At the HSE06+D3(BJ) level, Hf1 S3 Se5 Sn3 [P3m1] shows a lowest optical phonon at the zone centre (negative if imaginary) of 18.22 cm⁻¹.

According to DFT (r2SCAN), Br1 Cl1 F4 Hf1 K2 [Cm] (pressurized to 6 GPa) has a lowest optical phonon at the zone centre (negative if imaginary) of 61.99 cm⁻¹, a mean electronic relative permittivity of 2.671 and a long-wavelength refractive index (mean over directions) of 1.634.

According to DFT-PBEsol, F6 Ni1 Rh1 [R-3] ((0001)-plane biaxial strain: +1.2%) has a lowest optical phonon at the zone centre (negative if imaginary) of 136.0 cm⁻¹.

According to hybrid DFT (HSE06), YNaSSe [Cmm2] (on the lattice of YAgSSe) has a lowest optical phonon at the zone centre (negative if imaginary) of -59.05 cm⁻¹.

According to DFT-PBEsol, HgMg3Se3Te [P3m1] (-2.4% biaxial strain in the (11-20) plane) has a lowest optical phonon at the zone centre (negative if imaginary) of 20.06 cm⁻¹.

At the DFT (r2SCAN) level, hexagonal InFeO3 [P63/mmc] (remark: not the ground state) shows a lowest optical phonon at the zone centre (negative if imaginary) of 78.67 cm⁻¹.

At the DFT-PBEsol level, Ba2 Mn2 O8 Sr1 [R-3m] shows a lowest optical phonon at the zone centre (negative if imaginary) of -60.46 cm⁻¹.

At the HSEsol level, L12-ordered AgCu3 shows a lowest optical phonon at the zone centre (negative if imaginary) of 130.2 cm⁻¹.

At the DFT-PBEsol level, BaCaSbF [P4/nmm] shows a lowest optical phonon at the zone centre (negative if imaginary) of 45.85 cm⁻¹.

At the PBEsol+D3(BJ) level, Te [P3121] (uniaxial strain ε = -0.5% along [0001]) (remark: doubtful: it relaxed to a cell whose proportions differ from the given one's by over 8%) shows a lowest optical phonon at the zone centre (negative if imaginary) of 76.11 cm⁻¹.

According to MACE-MPA-0 (machine-learned potential), As1 Cu2 Ge1 Y1 [I4mm] (fixed YRu2GeAs cell) has a lowest optical phonon at the zone centre (negative if imaginary) of -72.15 cm⁻¹.

According to DFT (LDA), Br1 Cl2 In1 [P1] has a lowest optical phonon at the zone centre (negative if imaginary) of 60.04 cm⁻¹.